Task: estimate the r2SCAN result for a Zn atom (bonded to 6 O at 1.92 to 2.48 Å) in amorphous Ga-Zn oxide (Ga:Zn = 1:1) (defect-free, quenched sample 5) (remark: such values missed their lab check; a learned potential made the glass).
Answer: QCC C_Q for Zn-67 -28.1 MHz and asymmetry parameter η of the electric field gradient tensor 0.27

Task: estimate the rev-vdW-DF2 result for Ru-substituted TiSi(210) (one Si replaced in the terminating Si/Ti plane) (b shortest, a longest axis (b < c < a)) (remark: this method missed its lab check on pure metals).
Answer: energy to replace one silicon atom with ruthenium using the elemental solids as reservoirs 1.66 eV and seg. energy (ref. like site at depth 5.0 Å, negative favors this site) 0.14 eV

Q: What does RPBE//r2SCAN+rVV10 give for the reaction F(g) → F(surface) on initially bare Ir(100), after adsorbing 10.2 F per nm² (1.18 nm² cell) (remark: r2SCAN+rVV10 missed its lab check)?
A: The mean energy change of the reaction on going from zero to this coverage is -3.16 eV.

Task: estimate the r2SCAN+rVV10 result for tetragonal P42/nmc Hf0.5Zr0.5O2 co-doped with Y on 12.5% of cation sites and F on 6.25% of anion sites (zero stress, one Hf14Zr14Y4O60F4 special quasirandom structure (SQS)) (remark: this method missed its lab check; the tetragonal cell is distorted, and is tetragonal only on average; the cell is held, and may deform if free; linear only in small fields; functionals disagree widely).
Answer: tr(ε^S)/3 (static, relative) 44.2, smallest principal component of the clamped static dielectric tensor 19.6, intermediate principal static dielectric constant (strain-clamped) 47.6 and highest principal component of the static clamped-strain permittivity 65.3

Q: What does r2SCAN give for tungsten on the gallium site near the interface of a-Al2O3 on a-InGaZnO4 (d_int = 2.6 Å (in a-InGaZnO4, from interface #2)) (remark: one site in one model; shallow levels aren't counted; includes a wider rearrangement of the stack)?
A: The charge state stable throughout the band gap of amorphous InGaZnO4 is 3 e.

Task: estimate the HSE06 result for an O vacancy with 2 N in place of 2 O beside it near the interface of orthorhombic Hf0.5Zr0.5O2(100) on amorphous Al2O3 (d_int = 0.7 Å (in a-Al2O3, from interface #1)) (remark: one site in one model).
Answer: net spin magnetic moment in charge state +1 1 μ_B and Hirshfeld spin moment of the N atom carrying the most spin, charge state +1 0.74 μ_B

Task: estimate the transition-state theory on RPBE with PBEsol's prefactor result for the isolated In adatom on Hf(0001) at an A step (square microfacet) (remark: the same calculation in r2SCAN+rVV10 missed its lab check on barriers; the slab's magnetism may be an artefact; only a scale, as the barrier is under 3 kT).
Answer: rate constant k(250 °C) per path for terrace hops 1.5e+11 s⁻¹ and rate constant k(400 °C) per path for terrace hops 2.7e+11 s⁻¹

Task: estimate the r2SCAN result for W_Al at the CSL interface between NiAl(110) and wurtzite AlN(000-1) with N termination of the AlN (substituting on the most open Al site, one solute atom per 0.93 nm², matched at 8:11 surface cells, rotated by 12.4°, AlN strained by 3.7% and -2.7%) (remark: not checked against measurements; an idealized interface, with no sites tried inside the AlN).
Answer: E_seg relative to a substitutional site in bulk NiAl (negative if bound) 0.28 eV